Computed values

Crystal & Space group & Functional & Remark & ΔH$_{mix}$ relative to Sn$_2$STe (Cm) and Sn$_2$SSe (Cm) [meV/atom] \\
\hline
monoclinic Sn$_6$S$_3$Te$_2$Se & #8 & WC & doubtful: it includes the strain energy of another functional's geometry & 6.878 \\